GaBP2 in #26 | r2SCAN | bulk modulus 118 GPa
Zr2Ti3N5 in C2/m | PET-MAD-S 1.6 (machine-learned potential) | bulk modulus 234 GPa
HgZnTe2 in P-4m2 | PET-OMat-S (machine-learned potential) | bulk modulus 37 GPa
Ga2Al2AsP3 in #42 | SevenNet-l3i5 (machine-learned potential) | bulk modulus 77 GPa
MgBiSbO6 in P42nm | PBEsol | bulk modulus 151 GPa
BaSrSi12 in Amm2 | PET-MAD-S 1.6 (machine-learned potential) | bulk modulus 71 GPa
In4AlPAs4 in R3m | PBE | bulk modulus 53 GPa
La3Te2S in I4/mmm | r2SCAN+D3(BJ)-ATM | bulk modulus 63 GPa
Na2LiCu3Cl6 in #157 | PBE | bulk modulus 29 GPa
VSiC2 in P3m1 | SevenNet-0 (machine-learned potential) | bulk modulus 193 GPa
nickel (Ni) | MEAM (force field) | bulk modulus 188 GPa; vs experimental value: bulk modulus 176 GPa (polycrystal, annealed, commercial purity)
ordered ZnS0.75Te0.25 in #156 | PET-OMat-S (machine-learned potential) | bulk modulus 58 GPa
Fe3Pt6NiAg2 in C2/m | EAM (force field) | bulk modulus 224 GPa
phosphorus(III) iodide (PI3) in #148 | PBE+D3(BJ) | bulk modulus 8 GPa
copper (Cu) | EAM (force field) | bulk modulus 140 GPa; vs experimental value: bulk modulus 137 GPa (fcc)
Ag4LiZn3 in #229 | PET-OMat-S (machine-learned potential) | bulk modulus 77 GPa